Relaxed structures from a DFT study of RuCp2 adsorbed on α-quartz SiO2(0001) with 9.7 geminal silanols per nm²

They can include metastable forms and reference structures, such as a clean host or a free molecule. Learned potentials proposed many of the starting structures, and made any amorphous part.

A slab (C10H38O84RuSi35), relaxed in r2SCAN+rVV10 with the first 56 atoms held:
168
Lattice="12.8783 0 0 -6.4392 11.153 0 0 0 30" pbc="T T F"
O 4.898 0.035 5
H 0.004 0.703 5.009
O 0.299 1.628 5
H 8.283 2.296 5.009
O 8.578 3.221 5
H 3.683 3.89 5.009
O 3.978 4.815 5
H -0.916 5.483 5.009
O -0.621 6.408 5
H 7.363 7.076 5.009
O 7.658 8.001 5
H 2.764 8.669 5.009
O 3.058 9.595 5
H -1.836 10.263 5.009
H 6.634 0.006 5.192
H 2.035 1.599 5.192
H 10.314 3.192 5.192
H 5.714 4.786 5.192
H 1.115 6.379 5.192
H -3.485 7.972 5.192
H 4.794 9.565 5.192
O 7.541 0.274 5.441
O 2.942 1.867 5.441
O -1.658 3.46 5.441
O 6.621 5.053 5.441
O 2.022 6.647 5.441
O -2.578 8.24 5.441
O 5.701 9.833 5.441
Si 4.106 0.968 6.098
Si -0.493 2.562 6.098
Si 7.786 4.155 6.098
Si 3.187 5.748 6.098
Si -1.413 7.341 6.098
Si 6.866 8.935 6.098
Si 2.267 10.528 6.098
O 9.677 0.513 6.697
O 5.077 2.107 6.697
O 0.478 3.7 6.697
O 8.757 5.293 6.697
O 4.157 6.887 6.697
O -0.442 8.48 6.697
O -5.042 10.073 6.697
O -0.869 1.538 7.291
O 7.41 3.131 7.291
O 2.81 4.724 7.291
O -1.789 6.317 7.291
O 6.49 7.911 7.291
O 1.891 9.504 7.291
O -2.709 11.097 7.291
Si 10.744 0.739 7.89
Si 6.144 2.333 7.89
Si 1.545 3.926 7.89
Si -3.054 5.519 7.89
Si 5.224 7.113 7.89
Si 0.625 8.706 7.89
Si -3.974 10.299 7.89
O 6.613 0.914 8.494
O 2.021 2.514 8.5
O 10.292 4.097 8.485
O 5.694 5.69 8.477
O 1.091 7.288 8.492
O -3.495 8.883 8.49
O 4.801 10.469 8.459
O 10.067 1.565 9.099
O 5.463 3.166 9.094
O 0.859 4.77 9.093
O 9.154 6.36 9.098
O 4.534 7.94 9.089
O -0.054 9.54 9.097
O -4.654 11.138 9.091
Si 1.747 1.473 9.708
Si 10.021 3.062 9.697
Si 5.422 4.661 9.691
Si 0.824 6.261 9.711
Si -3.764 7.854 9.707
Si 4.494 9.442 9.666
Si -0.107 11.033 9.704
O 3.027 9.682 10.286
O 4.877 0.079 10.373
O 0.288 1.681 10.37
O 8.56 3.259 10.358
O 3.972 4.864 10.371
O -0.607 6.494 10.424
O 7.656 8.068 10.371
O 7.461 0.111 10.842
O 2.883 1.699 10.838
O -1.719 3.3 10.82
O 6.568 4.905 10.804
O 1.977 6.494 10.822
O -2.626 8.095 10.832
O 5.606 9.659 10.815
Si 2.349 10.579 11.444
Si 4.17 0.994 11.506
Si -0.421 2.615 11.484
Si 7.862 4.212 11.462
Si 3.269 5.802 11.485
Si -1.34 7.422 11.535
Si 6.924 9.006 11.467
O 9.85 0.521 11.963
O 5.249 2.074 12.03
O 0.651 3.705 11.993
O 8.948 5.294 11.953
O 4.34 6.894 11.992
O -4.936 10.153 11.953
O -0.297 8.515 12.099
O 1.97 9.675 12.724
O 3.709 0.142 12.799
O -0.874 1.78 12.792
O 7.403 3.401 12.781
O 2.819 4.967 12.794
O -1.816 6.567 12.822
O 6.5 8.167 12.786
Si 10.75 0.875 13.266
Si 6.182 2.473 13.293
Si 1.57 4.06 13.281
Si -3.053 5.63 13.277
Si 5.261 7.252 13.277
Si 0.719 8.844 13.32
Si -4.015 10.423 13.264
O -3.394 9.112 13.944
O 6.971 1.261 14.014
O 2.304 2.813 14.003
O -2.287 4.382 13.967
O 6.006 5.996 13.978
O 1.405 7.565 14.034
O 5.049 10.778 13.983
H -3.841 8.268 14.125
H 6.636 0.35 14.181
H 8.859 1.587 14.241
H 1.898 1.938 14.174
H 10.18 3.518 14.172
H 5.594 5.128 14.168
H 7.895 6.247 14.235
H 1.003 6.678 14.158
H 4.643 9.909 14.168
H 0.58 0.024 14.273
O 1.536 0.207 14.28
O 9.82 1.763 14.274
H 4.31 3.167 14.314
O 5.261 3.371 14.306
H -0.303 4.78 14.289
O 0.652 4.973 14.285
O 8.848 6.455 14.294
H 3.388 7.926 14.294
O 4.34 8.131 14.305
O 0.01 9.857 14.378
H -1.465 7.525 15.145
H -0.556 9.563 15.123
H 4.427 0.189 15.279
C -1.403 7.565 16.223
C 4.498 0.096 16.352
H 0.787 7.827 16.63
H 6.677 0.438 16.757
H -3.538 7.286 16.814
H -4.06 10.86 16.94
C -0.217 7.721 17.01
C 5.688 0.228 17.135
C -2.512 7.431 17.111
C -3.032 11.002 17.236
Ru -1.583 9.379 17.441
C -2.013 7.5 18.446
C -0.597 7.68 18.384
C 5.329 0.066 18.506
C -2.518 10.984 18.568
H 0.069 7.767 19.228
H 6.003 0.114 19.347
H -2.604 7.432 19.346
H -3.094 10.815 19.466
